Simulation summary

bare Mo(110) surface, surface Mo atom (bonded to 10 Mo, and to N of the adsorbate; 0.1 Å above the adsorbate-free surface's top heavy atom; one of 2 alike) beside intact adsorbed imidazole, surface coverage 0.89 nm⁻² by r2SCAN ΔSCF on r2SCAN+rVV10 geometries (remark: its lab check passed, but had no case like this) => Mo 3d5/2 BE (vs. EF, one-point calibration to experiment) 227.83 eV, Mo 3d5/2 BE shift from the substrate signal -0.06 eV, ΔBE_initial(Mo 3d5/2) vs. substrate peak 0.05 eV, core-hole screening contribution to the Mo 3d5/2 BE shift relative to the substrate signal -0.11 eV